HfZrAu2Ge4 (space group P4mm, tetragonal) | r2SCAN | electrons per atom (filled shells, Hf 5d) 3.2 | band centre from the Fermi level (filled shells, Hf 5d) -2.71 eV | electrons per atom (filled shells, Zr 4d) 3.2 | band centre from the Fermi level (filled shells, Zr 4d) -2.38 eV | electrons per atom (filled shells, Au 5d) 9.6 | band centre from the Fermi level (filled shells, Au 5d) -5.01 eV
Y2Rh4Ga5 (space group Fmmm, orthorhombic) | r2SCAN | electrons per atom (filled shells, Ga 4p) 2.1 | band centre from the Fermi level (filled shells, Ga 4p) -3.63 eV
Li2CeN2 (space group P-3m1, trigonal) | r2SCAN | electrons per atom (filled shells, Ce 5d) 1.8 | band centre from the valence band top (filled shells, Ce 5d) -2.02 eV | electrons per atom (filled shells, Ce 4f) 0.9 | band centre from the valence band top (filled shells, Ce 4f) -0.90 eV | electrons per atom (filled shells, N 2p) 4.2 | band centre from the valence band top (filled shells, N 2p) -1.45 eV
Th2Cu4GaSi3 (space group P-4m2) | r2SCAN | electrons per atom (filled shells, Th 6d) 3.0 | band centre from the Fermi level (filled shells, Th 6d) -3.03 eV | electrons per atom (filled shells, Th 5f) 0.5 | band centre from the Fermi level (filled shells, Th 5f) -2.04 eV | electrons per atom (filled shells, Cu 3d) 9.6 | band centre from the Fermi level (filled shells, Cu 3d) -3.88 eV